Calculated properties

## triclinic Sr₂Al₃Ga₅S₁₄ [No. 1]
optPBE-vdW results
remark: doubtful: it includes the strain energy of another functional's geometry
energy relative to the composition-weighted average of SrGa₄S₇ and SrAl₄S₇ in their C2/c forms: 0.779 meV atom⁻¹